According to BEEF-vdW, on RPBE's structures, Pd21PtGe8Te6 (001) (space group Cm) (slab: large) has a S adsorption energy (BEEF-vdW) of -0.43 eV.